| formula | space group | functional | avg. NN distance at the Tl site (6 neighbors) [Å] |
|---|---|---|---|
| TlAu$_{2}$Sb | Pm, No. 6 | r2SCAN | 2.931 |